Crystal, Symmetry, Case, Theory, Remark, Result
GeVF4, Pmn21, -, r²SCAN+U, -, magnetization M 0.5 μ_B/atom
In2BP3O12, P63/m, p-type conduction, HSE06 + spin-orbit coupling, "The holes are so heavy that they may hop rather than move in bands, which the calculation assumes", maximum power factor divided by relaxation time at 300 K 6.5 ×10¹⁰ W/(m K² s); maximum power factor divided by relaxation time at 600 K 7.1 ×10¹⁰ W/(m K² s); maximum power factor divided by relaxation time at 900 K 7.0 ×10¹⁰ W/(m K² s)
dysprosium tin sulfide (Dy2SnS5), Pbam, -, r²SCAN, -, formation energy from the elements -1.7 eV/atom
sodium neodymium selenide (NaNdSe2), R-3m, -, r²SCAN + spin-orbit coupling, -, n_i(900 K) 7.5e+14 cm⁻³
Sb2O8STe, P-1, conduction-band electrons, HSE06 + spin-orbit coupling, -, "Seebeck coefficient (1e+18 cm⁻³ doping, 300 K) -642 μV/K; Seebeck coefficient (1e+19 cm⁻³ doping, 300 K) -445 μV/K; Seebeck coefficient (1e+20 cm⁻³ doping, 300 K) -252 μV/K; Seebeck coefficient (1e+21 cm⁻³ doping, 300 K) -79 μV/K"
SrFeF5, C2/c, -, r²SCAN+U, -, mean on-site force constant Φ_ii of Sr 134 N/m; mean on-site force constant Φ_ii of Fe 342 N/m; mean on-site force constant Φ_ii of F 107 N/m
Ag3SbSe2S2, C2, -, r²SCAN + spin-orbit coupling, "The undoped crystal's own electrons and holes change the coefficient by 10 μV/K or more up to 10¹⁸ per cm³ at 600 K and up to 10¹⁹ at 900 K, and the second set's often at heavier doping and lower temperature too. Those values, of which some even have their sign reversed, hang on the gap, and on giving electrons and holes the same relaxation time. r2SCAN usually makes a gap too narrow. HSE06 gives these bands a gap of 1.07 eV", intrinsic Seebeck coefficient along the least conductive principal axis at 300 K -800 μV/K; intrinsic Seebeck coefficient along the least conductive principal axis at 600 K -411 μV/K; intrinsic Seebeck coefficient along the least conductive principal axis at 900 K -282 μV/K
Zr-Pt-Al compound ZrPtAl, P-62c, -, PBEsol + spin-orbit coupling, -, SC gap 0.049 meV; London penetration depth λ_L 130 nm; SC coherence length (ξ) 670 nm; electronic heat capacity coefficient renormalised by electron-phonon coupling 4.3 mJ/(K² mol of formula units); spin-summed Fermi-level DOS 0.43 per eV per atom; free-carrier plasma frequency 1.8 eV
Pt5PbSi, P4/mmm, -, r²SCAN, -, λ_e-ph 0.17; proportion of the total e-ph coupling strength λ carried by the three lowest-lying branches 29 %; superconducting critical temperature T_c 0.00 K; T_c (anisotropic) 0.00 K; electronic heat capacity coefficient renormalised by electron-phonon coupling 3.1 mJ/(K² mol of formula units); spin-summed Fermi-level DOS 0.16 per eV per atom
magnesium cadmium oxide (Mg2CdO3), P-3m1, p-type conduction, r²SCAN + spin-orbit coupling, -, maximum power factor divided by relaxation time at 300 K 62 ×10¹⁰ W/(m K² s); maximum power factor divided by relaxation time at 600 K 96 ×10¹⁰ W/(m K² s); maximum power factor divided by relaxation time at 900 K 110 ×10¹⁰ W/(m K² s)
Ba2OI2, Ibam, p-type conduction, HSE06 + spin-orbit coupling, -, maximum power factor divided by relaxation time at 300 K 5.4 ×10¹⁰ W/(m K² s); maximum power factor divided by relaxation time at 600 K 13 ×10¹⁰ W/(m K² s); maximum power factor divided by relaxation time at 900 K 18 ×10¹⁰ W/(m K² s)
SnAg2TeS2, Cmc21, -, r²SCAN+rVV10 and r²SCAN, -, frequency of the strongest IR mode 355 1/cm; intensity of the strongest IR band 311 km/mol; infrared intensity sum 1151 km/mol; frequency of the highest polar LO mode 372 1/cm
NiMgP2O7, C2, -, PBEsol+U, signs depend on the cell's orientation, e14 coefficient -0.26 C m⁻²; e16 coefficient -0.36 C m⁻²; e21 coefficient 0.17 C m⁻²; e22 coefficient -0.06 C m⁻²; e23 coefficient 0.13 C m⁻²; e25 coefficient -0.06 C m⁻²
ordered Mg0.5Zn0.5Se, Cm, -, r²SCAN+rVV10, -, "single-axis rms displacement u_rms (Mg, 0 K) 0.060 Å; single-axis rms displacement u_rms (Zn, 0 K) 0.049 Å; single-axis rms displacement u_rms (Se, 0 K) 0.044 Å"
half-Heusler BiRhHf, -, temp. 600 K, r²SCAN, -, ω at 50% κ_ph accumulation 57 1/cm; ω at 90% κ_ph accumulation 122 1/cm
BaHfSe3, P-1, -, r²SCAN+rVV10, -, average phonon frequency of the Ba atoms 61 1/cm; average phonon frequency of the Hf atoms 103 1/cm; average phonon frequency of the Se atoms 134 1/cm
GaBa2GeN, P21/m, temp. 300 K, r²SCAN+rVV10, -, percentage ratio of third-order to harmonic forces under classical thermal sampling 20; Γ_4ph as a percentage of Γ_total for heat-carrying phonons 8; coherence contribution to lattice thermal conductivity in percent 4
thorium copper phosphide (ThCu2P2), P-3m1, temp. 300 K, r²SCAN, -, "lattice thermal conductivity along the a axis within a single 100 nm grain 7.2 W/m·K; single-grain lattice thermal conductivity κ_l (b axis, 100 nm grain) 7.2 W/m·K; c-axis lattice thermal conductivity of a single 100 nm grain 3.5 W/m·K"
zirconium tin oxide (ZrSnO4), I-4m2, temp. 600 K, r²SCAN, -, lattice thermal conductivity κ_L in the a direction 10 W/m·K; lattice thermal conductivity along the b axis 10 W/m·K; κ_lat (c axis) 5.7 W/m·K
ordered Hg0.5Cd0.5S, Pmn21, temp. 300 K, r²SCAN+rVV10, -, ω at 50% κ_ph accumulation 51 1/cm; ω at 90% κ_ph accumulation 114 1/cm
hexagonal Li3P, P63/mmc, at 300 K, r²SCAN, -, ω at 50% κ_ph accumulation 104 1/cm; ω at 90% κ_ph accumulation 230 1/cm
barium magnesium fluoride (Ba6Mg7F26), Immm, temp. 300 K, r²SCAN, -, frequency at which the normalised accumulated lattice thermal conductivity for 100 nm crystallites reaches 50% 75 1/cm; frequency at which the normalised accumulated lattice thermal conductivity for 100 nm crystallites reaches 90% 352 1/cm
silver magnesium tin selenide (Ag2MgSnSe4), I-4, p-type conduction, r²SCAN + spin-orbit coupling, "The undoped crystal's own electrons and holes change the coefficient by 10 μV/K or more up to 10¹⁹ per cm³ at 900 K, and the second set's often at heavier doping and lower temperature too. Those values hang on the gap, and on giving electrons and holes the same relaxation time. r2SCAN usually makes a gap too narrow. HSE06 gives these bands a gap of 1.27 eV", largest ratio of power factor to scattering time at 300 K with a thermopower of at least 100 μV/K in magnitude 8.0 ×10¹⁰ W/(m K² s)
Ta2RuO7F, Cmmm, temp. 300 K, r²SCAN, -, lattice thermal conductivity 14 W/m·K; lattice thermal conductivity κ_pure of isotopically pure material 14 W/m·K; lattice thermal conductivity at a grain size of 100 nm 9.8 W/m·K; lattice contribution to the thermal diffusivity 5.4 mm²/s; isochoric heat capacity per unit volume 2.64 MJ/(m³ K); anharmonic phonon linewidth as a percentage of phonon frequency (weighted by heat capacity) 2.1